Computed values

compound; case; theory; remark; result
a-Al2SiO5; one H2 molecule, at one cell's lowest site, centred 2.68 Å from the nearest atom of the undisturbed glass, closest contact H to O 2.50 Å, at rest; r2SCAN+rVV10; a learned potential made the glass; "Bader charge of the molecule 0.00 e; bond length in the molecule 0.749 Å; largest displacement of an atom of the glass 0.03 Å; strain energy of the glass 0.01 eV"
BPSG (Si28B6P4O75 model, Si:B:P = 14:3:2); one CO molecule, at one cell's bottleneck, in a ring of 5 Si, 1 B, 1 P and 7 O atoms, centred 2.03 Å from the nearest atom of the undisturbed glass, closest contact C to O 2.41 Å, at the transition state; r2SCAN+rVV10; the glass is a bond-switching model; "Bader charge of the molecule -0.03 e; bond length in the molecule 1.143 Å; largest displacement of an atom of the glass 0.49 Å; strain energy of the glass 0.32 eV"
phosphosilicate glass (PSG) with P:Si = 1:8 (Si32P4O74 model); one CO molecule, at one cell's lowest site, centred 3.05 Å from the nearest atom of the undisturbed glass, closest contact O to O 3.08 Å, at rest; r2SCAN+rVV10; the glass is a bond-switching model; "Bader charge of the molecule 0.00 e; bond length in the molecule 1.136 Å; largest displacement of an atom of the glass 0.05 Å; strain energy of the glass 0.00 eV"
non-crystalline silicon oxycarbide containing 9 atom % C but no H (simulation cell Si42C10O64); one NH3 molecule, at one cell's lowest site, centred 2.29 Å from the nearest atom of the undisturbed glass, closest contact N to Si 1.96 Å, at rest; r2SCAN+rVV10; "the glass is a bond-switching model; for the intact gas, which may also react with the glass"; "Bader charge of the molecule 0.07 e; longest bond length in the molecule 1.022 Å; largest displacement of an atom of the glass 0.26 Å; strain energy of the glass 0.98 eV"
porous carbon-doped oxide (SiCOH) with a methyl-to-silicon ratio of 2:3 (Si27C18O45H54 supercell); one N2 molecule, at one cell's lowest site, centred 3.17 Å from the nearest atom of the undisturbed glass, closest contact N to H 2.91 Å, at rest; r2SCAN+rVV10; the glass is a bond-switching model; "Bader charge of the molecule -0.01 e; bond length in the molecule 1.111 Å; largest displacement of an atom of the glass 0.10 Å; strain energy of the glass 0.00 eV"
organosilicate glass (SiCOH) with CH2 as a quarter of its bridges (modelled as Si32C16O48H32); one N2 molecule, at one cell's bottleneck, in a ring of 7 Si, 1 C and 6 O atoms, centred 1.53 Å from the nearest atom of the undisturbed glass, closest contact N to H 2.38 Å, at the transition state; r2SCAN+rVV10; "the glass is a bond-switching model; the top is approximate, as no saddle converged"; "Bader charge of the molecule -0.03 e; bond length in the molecule 1.112 Å; largest displacement of an atom of the glass 1.06 Å; strain energy of the glass 0.56 eV"
a-TiO2; one H2 molecule, at one cell's lowest site, centred 2.57 Å from the nearest atom of the undisturbed glass, closest contact H to O 2.33 Å, at rest; r2SCAN+rVV10; a learned potential made the glass; "Bader charge of the molecule 0.00 e; bond length in the molecule 0.745 Å; largest displacement of an atom of the glass 0.11 Å; strain energy of the glass 0.02 eV"
densified SiO2 glass; one CH4 molecule, at one cell's lowest site, centred 2.45 Å from the nearest atom of the undisturbed glass, closest contact H to O 2.18 Å, at rest; r2SCAN+rVV10; the glass is a bond-switching model; "Bader charge of the molecule 0.01 e; longest bond length in the molecule 1.094 Å; largest displacement of an atom of the glass 0.39 Å; strain energy of the glass 0.24 eV"
hydrogenated amorphous silicon carbonitride (SiCN:H) with 21% H (modelled as Si46N32C26H28); one CO2 molecule, at one cell's bottleneck, centred 1.41 Å from the nearest atom of the undisturbed glass, closest contact C to H 1.91 Å, at the transition state; r2SCAN+rVV10; "the glass is a bond-switching model; for the intact gas, which may also react with the glass; the gas reacts beyond the saddle"; "Bader charge of the molecule -0.13 e; longest bond length in the molecule 1.172 Å; largest displacement of an atom of the glass 1.15 Å; strain energy of the glass 1.01 eV"
amorphous SiOCN network in which 11% of the atoms are hydrogen (simulation cell Si40O40N18C10H14); one CO molecule, at one cell's lowest site, centred 3.05 Å from the nearest atom of the undisturbed glass, closest contact C to H 2.34 Å, at rest; r2SCAN+rVV10; "the glass is a bond-switching model; for the intact gas, which may also react with the glass"; "Bader charge of the molecule 0.00 e; bond length in the molecule 1.134 Å; largest displacement of an atom of the glass 0.42 Å; strain energy of the glass 0.01 eV"
Si36O75H6 model of amorphous SiO2 with a 1:6 OH-to-Si ratio; one HF molecule, at one cell's bottleneck, in a ring of 9 Si and 9 O atoms, centred 2.14 Å from the nearest atom of the undisturbed glass, closest contact H to O 1.54 Å, at the transition state; r2SCAN+rVV10; the glass is a bond-switching model; "Bader charge of the molecule -0.05 e; bond length in the molecule 0.969 Å; largest displacement of an atom of the glass 1.28 Å; strain energy of the glass 0.51 eV"
methyl-terminated OSG (SiCOH) with Me/Si ≈ 0.33 (Si30C10O55H30 cell); one N2 molecule, at one cell's lowest site, centred 3.24 Å from the nearest atom of the undisturbed glass, closest contact N to H 2.99 Å, at rest; r2SCAN+rVV10; the glass is a bond-switching model; "Bader charge of the molecule 0.00 e; bond length in the molecule 1.112 Å; largest displacement of an atom of the glass 0.07 Å; strain energy of the glass 0.00 eV"
hydrogenated amorphous silicon (a-Si:H) containing 10% hydrogen (H12Si108 supercell); one triplet O2 molecule, at one cell's lowest site, centred 2.39 Å from the nearest atom of the undisturbed glass, closest contact O to H 2.43 Å, at rest; r2SCAN+rVV10; "a learned potential made the glass; the search can miss sites where the gas takes an electron or reacts; for the intact gas, which may also react with the glass"; "Bader charge of the molecule -0.17 e; share of the free molecule's spin that stays on it 0.93; bond length in the molecule 1.240 Å; largest displacement of an atom of the glass 0.12 Å; strain energy of the glass 0.03 eV"
Si22C22O33H66 model of organosilicate glass (SiCOH) with a methyl-to-silicon ratio of 1; one HF molecule, at one cell's lowest site, centred 2.32 Å from the nearest atom of the undisturbed glass, closest contacts H to O 1.62 Å and F to H 2.47 Å, at rest; r2SCAN+rVV10; the glass is a bond-switching model; "Bader charge of the molecule -0.05 e; bond length in the molecule 0.960 Å; largest displacement of an atom of the glass 0.38 Å; strain energy of the glass 0.06 eV"
amorphous SiOₓ with x = 1.75 (modelled as Si40O70); one H2O molecule, at one cell's lowest site, centred 2.71 Å from the nearest atom of the undisturbed glass, closest contact H to O 1.90 Å, at rest; r2SCAN+rVV10; the glass is a bond-switching model; "Bader charge of the molecule 0.00 e; longest bond length in the molecule 0.973 Å; largest displacement of an atom of the glass 0.12 Å; strain energy of the glass 0.08 eV"
amorphous hydrogenated silicon carbide (a-SiC:H) containing 42 at.% hydrogen (Si40C44H60 model); one NH3 molecule, at one cell's lowest site, centred 2.42 Å from the nearest atom of the undisturbed glass, closest contact H to H 1.77 Å, at rest; r2SCAN+rVV10; the glass is a bond-switching model; "Bader charge of the molecule -0.01 e; longest bond length in the molecule 1.020 Å; largest displacement of an atom of the glass 0.32 Å; strain energy of the glass 0.03 eV"
non-crystalline SiCN hydrogenated to 39 at.% H (cell formula Si36N22C28H54); one H2O molecule, at one cell's lowest site, centred 2.09 Å from the nearest atom of the undisturbed glass, closest contact H to N 1.90 Å, at rest; r2SCAN+rVV10; "the glass is a bond-switching model; for the intact gas, which may also react with the glass"; "Bader charge of the molecule -0.04 e; longest bond length in the molecule 0.987 Å; largest displacement of an atom of the glass 0.09 Å; strain energy of the glass 0.05 eV"
fluorinated silica glass (SiOF) at 7 at.% F (simulated as Si36F8O68); one N2 molecule, at one cell's bottleneck, in a ring of 9 Si and 9 O atoms, centred 1.68 Å from the nearest atom of the undisturbed glass, closest contact N to F 2.48 Å, at the transition state; r2SCAN+rVV10; the glass is a bond-switching model; "Bader charge of the molecule -0.02 e; bond length in the molecule 1.112 Å; largest displacement of an atom of the glass 0.91 Å; strain energy of the glass 0.63 eV"
a-HfO2; one N2 molecule, at one cell's bottleneck, in a ring of 4 Hf and 4 O atoms, centred 1.88 Å from the nearest atom of the undisturbed glass, closest contact N to O 2.24 Å, at the transition state; r2SCAN+rVV10; "a learned potential made the glass; bonds of the glass change; for the intact gas, which may also react with the glass; a lower path may be missing"; "Bader charge of the molecule -0.19 e; bond length in the molecule 1.125 Å; largest displacement of an atom of the glass 1.54 Å; strain energy of the glass 2.07 eV; strain energy that stays once the gas is removed 0.76 eV"
a-Si4O5N2; one H2 molecule, at one cell's lowest site, centred 2.76 Å from the nearest atom of the undisturbed glass, closest contact H to O 2.45 Å, at rest; r2SCAN+rVV10; a learned potential made the glass; "Bader charge of the molecule 0.00 e; bond length in the molecule 0.747 Å; largest displacement of an atom of the glass 0.03 Å; strain energy of the glass 0.00 eV"
amorphous sp²-bonded BN; one HF molecule, at one cell's lowest site, centred 2.47 Å from the nearest atom of the undisturbed glass, closest contact H to N 1.52 Å, at rest; r2SCAN+rVV10; "the glass is a bond-switching model; for the intact gas, which may also react with the glass"; "Bader charge of the molecule -0.10 e; bond length in the molecule 0.998 Å; largest displacement of an atom of the glass 0.07 Å; strain energy of the glass 0.10 eV"
a-InGaZnO4; one H2 molecule, at one cell's bottleneck, in a ring of 3 Ga, 1 In and 4 O atoms, centred 1.88 Å from the nearest atom of the undisturbed glass, closest contact H to O 1.95 Å, at the transition state; r2SCAN+rVV10; "a learned potential made the glass; for the intact gas, which may also react with the glass"; "Bader charge of the molecule -0.04 e; bond length in the molecule 0.747 Å; largest displacement of an atom of the glass 0.37 Å; strain energy of the glass 0.36 eV"
a-Al2O3; one N2 molecule, at one cell's bottleneck, centred 0.73 Å from the nearest atom of the undisturbed glass, closest contact N to O 1.95 Å, at the transition state; r2SCAN+rVV10; "a learned potential made the glass; bonds of the glass change; for the intact gas, which may also react with the glass; the gas is partly an ion, which semilocal DFT favours; one of the path's saddles is unconfirmed, so the barrier may be too low; a lower path may be missing"; "Bader charge of the molecule -0.39 e; bond length in the molecule 1.142 Å; largest displacement of an atom of the glass 1.48 Å; strain energy of the glass 2.84 eV"
hydrogenated amorphous carbon (a-C:H, 36 at.% H, C96H54 cell); one CO molecule, at one cell's bottleneck, in a ring of 21 C atoms, centred 1.32 Å from the nearest atom of the undisturbed glass, closest contact O to H 2.03 Å, at the transition state; r2SCAN+rVV10; "the glass is a bond-switching model; for the intact gas, which may also react with the glass"; "Bader charge of the molecule -0.09 e; bond length in the molecule 1.144 Å; largest displacement of an atom of the glass 0.87 Å; strain energy of the glass 0.62 eV"